DFT results

At the r2SCAN+rVV10 level, Ti2Pt3Cu3 (space group R32) (remark: doubtful: it includes the strain energy of another functional's geometry) shows a ΔH_f of -0.59 eV atom⁻¹.

At the DFT (PBEsol) level, the (0001) surface of Au2Sb (space group P63/mmc) (8.6 Å film) shows a calculated E_g of 0.00 eV.